amorphous In-Zn oxide (In:Zn = 1:5), Zn atom (bonded to 4 O; 3.36 Å from the defect) at interstitial H (charge -1; as H on metal; nearest metals Zn at 1.7 Å, Zn at 1.7 Å, Zn at 1.9 Å, Zn at 3.1 Å and Zn at 3.2 Å) / r2SCAN meta-GGA (remark: not checked against measurements; a learned potential made the glass; usually not the lowest form at this charge; without the cell's charged background, about 0.2 eV higher per unit of positive charge; with the core hole its sign may differ) / initial-state ΔBE(Zn 1s) vs. the Zn mean in the defect-free film 0.25 eV / defect-induced initial-state shift in the Zn 1s binding energy of the same atom 0.19 eV
AlN(10-10), with one NH2 on each top Al and one H on each top N, etch step *Al + *NH + HCl(g) + H2O(g) → *Al-Cl + *NH-H + H2O(g) (HCl splitting its H-Cl bond over Al and NH, with H2O as the proton's relay), 0.93 nm² cell / HSE06-D3(BJ)//r2SCAN+rVV10 / calculated E_g of the thin slab before reaction, surface states included 4.91 eV / pre-reaction highest occupied energy level of the slab with respect to vacuum -5.93 eV / LUMO level of the slab before the etch step (E_vac = 0) -1.01 eV / calculated band gap E_g of the thin slab after reaction (surface states included, any gas-phase product removed) 4.63 eV / position of the slab's highest occupied electronic level after the step and loss of any gaseous product (vacuum level set to zero) -6.24 eV / vacuum-referenced energy of the slab's lowest unoccupied state after reaction and desorption of any volatile product -1.61 eV
zirconium(III) nitride [Fm-3m], P_i, most stable site, P takes a site of N and pushes that atom out, P next to 1 N, host N displaced off the lattice sites, P taken from P2 gas / PBEsol on rescaled r2SCAN geometries (remark: not checked against measurements) / solution energy E_sol excluding zero-point energy 4.70 eV / solution energy including r2SCAN zero-point energy 4.77 eV
diamond-cubic Ge [Fd-3m], vacancy of Ge next to interstitial F, at the measured lattice, charge 0, spin 1/2, about Cs symmetry, nucleus: F with 1 Ge at 1.81 Å, part of the defect, 2.8 Å from the atom with the most spin / DD-PBE0 on HSE06 geometries (remark: sensitive to the k-mesh) / a_iso(¹⁹F) 112 MHz / anisotropic ¹⁹F hyperfine constant b (A∥ = a + 2b) 32.8 MHz / local spin population from Voronoi analysis 0.039 electrons
6L WS2 with AbA-BcB-CaC-AbA-CaC-AbA stacking, sites lettered from the bottom, anions in capitals / r2SCAN+rVV10 (remark: not checked against measurements) / VBM weight on layer 6 from the bottom 5 % / E_C(K) − E_vac,top -4.151 eV / layer-projected weight of the conduction band minimum (CBM) on layer 1 from the bottom 100 % / layer-projected weight of the conduction band minimum (CBM) on layer 2 from the bottom 0.00 % / layer-projected weight of the conduction band minimum (CBM) on layer 3 from the bottom 0.00 % / layer-projected weight of the conduction band minimum (CBM) on layer 4 from the bottom 0.00 %
CH3NC(CH3)NCH2 on the Ni/Si-terminated NiSi(010) surface (b < a < c setting) / r2SCAN+rVV10//rev-vdW-DF2 (remark: the same calculation in rev-vdW-DF2 missed its lab check on binding energies) / Gibbs adsorption energy within the harmonic approximation at 200 °C and 10 Pa -2.78 eV / Gibbs adsorption energy within the harmonic approximation at 300 °C and 10 Pa -2.46 eV / Gibbs adsorption energy within the harmonic approximation at 400 °C and 10 Pa -2.14 eV
α-cristobalite SiO2(101) with a single-silanol density of 4.9 nm⁻², band of the bend of OH bonded to Si (mixed with the Si-O stretch of OH bonded to Si; motion of the slab's own bonds; 4 modes per cell) at the reacting site before the step O-H* + MoOCl4 → O-MoOCl3* + HCl, 1.6 nm² cell / r2SCAN+rVV10 (remark: not checked against measurements) / per-cell infrared absorption intensity for light polarized normal to the surface 6.5 km/mol
Ti(0001) with 0.8×10¹⁴ cm⁻² Br adsorbed on the terrace, etch step *Ti + *Br → TiBr(g) (the Ti is an adatom, and takes Br from the terrace), 1.19 nm² cell / RPBE//r2SCAN+rVV10 (remark: not checked against measurements; its electronic state is in doubt; r2SCAN+rVV10's magnetism here may be an artefact; the open-shell product is less sure; the saddle may be that of another motion) / max_(i<j) (E_j − E_i) along the reaction path, including desorption 3.99 eV
Si3Ge (P-4m2) doped with bismuth to 1.9×10²⁰ cm⁻³ (0.521% of the silicon sites), ordered alloy, periodic array of neutral dopants, site beside 2 Si and 2 Ge, at the undoped r2SCAN lattice, site symmetry mm2, no spin-orbit coupling / LAK on r2SCAN geometries (remark: the same calculation in HSE06 missed its lab check; another form is close in energy, and other methods may prefer it) / calculated shift in bandgap energy from the undoped to the doped crystal (host-like band edges) -0.011 eV
amorphous InGaZnO4 of low density (5.24 g/cm³), In atom (bonded to 5 O; 3.77 Å from the defect) at an O vacancy holding two H (charge 0; as two H on metals; the missing O was bonded to 1 In, 1 Ga and 1 Zn; nearest metals Ga at 1.7 Å, Zn at 2.0 Å, In at 2.6 Å, Zn at 3.0 Å and In at 3.6 Å) / HSE06 on r2SCAN geometries (remark: such values missed their lab check, which had only other elements; a learned potential made the glass; includes a lasting rearrangement of the glass) / ¹¹⁵In quadrupolar coupling constant C_Q -379 MHz
Ti5Si3 [P63/mcm], V migration by the vacancy mechanism, on Ti's site, paired with a vacancy of Ti / optB86b-vdW on r2SCAN geometries (remark: not checked against measurements; activation energies built on it missed their lab check) / migration energy along [001] 3.01 eV / upper bound on the migration barrier for three-dimensional diffusion 3.57 eV / peak energy of the highest impurity–vacancy exchange step, measured from the most strongly bound impurity–vacancy pair 2.25 eV
hydroxylated monoclinic HfO2(-111), with 2.3 terminal OH and 2.3 bridging OH per nm², reaction O-H* + TiI4 → O-TiI3* + HI (first ligand exchange), 1.31 nm² cell / r2SCAN+rVV10 (remark: this method missed its lab check on barriers; a lower path may exist) / activation energy (from an intermediate) 1.02 eV / transition-state energy relative to the separated reactants -1.36 eV / barrier for the reverse step from an intermediate 1.34 eV / effective activation barrier E_eff (maximum height of any state above any preceding state, desorption included) 1.17 eV
a regular Si-Si bond with added F near the interface of SiO2 on relaxed Si0.5Ge0.5(001), 0.7 Å into the Si0.5Ge0.5 from interface 2 / HSE06 hybrid DFT (remark: one site in one model; the passivant doesn't stay bonded at the defect; this method missed its lab check) / defect transition level (+1/-1) above E_V of Si0.5Ge0.5 0.39 eV
Cu [Fm-3m], Rh-N pair (Rh on Cu's site and interstitial N), 108-site supercell / r2SCAN meta-GGA / Rh–N distance in the lowest-energy configuration found 1.93 Å
rhombohedral lanthanum aluminium oxide [R-3c], N_O–N_O, in its lowest form at each charge / r2SCAN meta-GGA (remark: not checked against measurements) / (3+/4+) thermodynamic transition level above the valence band edge 0.34 eV
amorphous indium gallium zinc oxide with an atomic ratio of In:Ga:Zn = 2:1:1, O atom (bonded to 2 In and 1 Ga at 1.83 to 2.11 Å), defect-free, quenched sample 8 / HSE06 on r2SCAN geometries (remark: such values missed their lab check; a learned potential made the glass) / nuclear quadrupole coupling constant C_Q of ¹⁷O 5.07 MHz